Calculated properties

When an isolated pair of neutral Al and Ar atoms (lowest electronic state found, the interaction energy over the bare nuclei's repulsion) is calculated with scalar-relativistic r2SCAN (remark: not checked against measurements), the interatomic screening function at 1.5 Å separation is 0.00488, the interatomic screening function at 1.6 Å separation is 0.00357, the interatomic screening function at 1.8 Å separation is 0.00197, the interatomic screening function at 2 Å separation is 0.00113, the interatomic screening function at 2.2 Å separation is 0.000668 and the interatomic screening function at 2.4 Å separation is 0.000398. When an isolated system of one neutral lithium atom and one neutral calcium atom (Φ = V/VC, with VC the bare-nucleus Coulomb repulsion, lowest electronic state found) is calculated with scalar-relativistic r2SCAN (remark: not checked against measurements), the interatomic screening function at 2.2 Å separation is 0.00213, the interatomic screening function at 2.4 Å separation is 0.00117, the interatomic screening function at 2.6 Å separation is 0.000411, the interatomic screening function at 2.8 Å separation is -0.000593 and the interatomic screening function at 3 Å separation is -0.00126.